Formula	Case	Theory	Remark	Nuclear quadrupole interaction constant C_Q(¹¹⁵In) [MHz]
amorphous InGaZnO4 of low density (5.24 g/cm³)	In atom (bonded to 5 O and 1 H; to 5 O without the defect; 1.90 Å from the defect) at interstitial H (charge -1; as H on metal; nearest metals Zn at 1.8 Å, In at 1.9 Å, Zn at 2.7 Å, Ga at 2.7 Å and In at 2.8 Å)	LAK on r2SCAN geometries	such values missed their lab check, which had only other elements; a learned potential made the glass; usually not the lowest form at this charge; includes a lasting rearrangement of the glass; the sign means little, as η is near 1	185